DFT results

## MoPt3Ni [C2/c]
PET-OMat-S (machine-learned potential) results
remark: without LO-TO splitting
highest Γ-point phonon frequency: 209 cm^-1

## Fe7Ni [Fm-3m]
OFR2 results
remark: not the ground state; doubtful: it includes the strain energy of another functional's geometry
heat of formation: 0.14 eV/atom